According to the Boltzmann equation for a metal (on r²SCAN's electron-phonon coupling, with PBEsol's spin-orbit correction), Mg2HfB6 [P6/mmm] (spin-orbit: if heavy) has an intrinsic (phonon-limited) resistivity ρ_e-ph at T = 300 K (r²SCAN plus SOC correction, if any) of 10.92 μΩ-cm, a r2SCAN electron-phonon resistivity at 300 K in the lowest-resistivity direction, including any SOC correction of 9.44 μΩ-cm, a resistivity anisotropy ρ_max/ρ_min (r2SCAN, with any spin-orbit correction) of 1.68, an electron MFP at 300 K (r²SCAN, incl. SOC correction if any) of 15.3 nm, an electron Drude lifetime τ_D at T = 300 K from r2SCAN, with spin–orbit correction if any of 17.0 fs and a r2SCAN resistivity of a square wire of width 8 nm at 300 K, including any spin-orbit correction of 22.6 μΩ-cm.

At the PBEsol, with HSE06's band energies level, MgHgSi2P4 [I-4] (carriers: both) (remark: not converged) shows a μ_h (best axis, full matrix elements) of 66 cm² V⁻¹ s⁻¹ and a basal-plane hole mobility (tetragonal, trigonal or hexagonal crystal) of 65 cm² V⁻¹ s⁻¹.

According to r²SCAN, for the best-conducting or the mean polarisation, Pd4ZnAl3 intermetallic [P4/mmm, #123] (remark: above a zero of ε1 at 2.66 eV that is too damped to count) has an E_pl of the lowest plasmon mode (best-conducting or average polarization) of 17.23 eV.

According to HSE06, on the structure from r²SCAN, gadolinium bismuth iron oxide (GdBiFe2O6) [Pmc2_1, #26] has an electronic contribution to the relative permittivity at the HSE06 level of 5.92.

At the GGA-PBEsol level, lutetium cobalt silicide (LuCo2Si2) [I4/mmm, #139] shows a ρ_ph(300 K) along the most conductive axis of 9.55 μΩ-cm, a maximum-to-minimum directional resistivity ratio of 1.81, an electron-phonon resistivity at 77 K in the Ziman approximation of 1.67 μΩ-cm, a temperature coefficient of resistivity (TCR) due to electron-phonon scattering at 300 K of 0.394 % per K, a τ_Drude(300 K) of 21.9 fs and a PBEsol plasma energy of 4.06 eV.

According to DD-r²SCANH with spin-orbit coupling, Al1 As1 O6 Pb1 [P312, #149] has an offset of the lowest direct gap above the band gap computed with DD-r²SCANH of 0.11 eV.

At the r²SCAN level, lithium palladium arsenide (Li2Pd4As) [P4/mmm, #123] shows a r2SCAN resistivity of a square wire of width 8 nm at 300 K of 41.7 μΩ-cm.

At the r²SCAN level, scandium oxide (Sc8O7) [R-3m, #166] shows a cell volume per atom of 11.9 Å³ per atom.